First-principles data

## Nb2Mo2O11 [#166]
HSE06+D3 results
remark: doubtful
directional harmonic mean hole mass ⟨1/m_h*⟩⁻¹: 2.071 m_0